Simulation summary

- InGaAl2Se6 (Cm, No. 8): HSE06+D3(BJ) (remark: doubtful: it includes the strain energy of another functional's geometry) mixing energy relative to InAlSe3 and GaAlSe3 in the Cmc21 structure 4.235 meV/atom